r²SCAN+rVV10 gives a Pca2_1 HfO₂ (001) slab in vacuum (8 cation layers) (polar axis: c, supercell: 1×2, negative-to-positive face transfer: 1 O²⁻ per 52 Å²) (remark: not checked against measurements) a diagonal component of the surface stress tensor along the 5.01 Å cell edge (tension positive) of 0.74 N/m, a surface stress perpendicular to the 5.01 Å cell edge (tensile positive) of 0.80 N/m and an absolute shear surface stress along the 5.01 Å lattice vector of 0.19 N/m.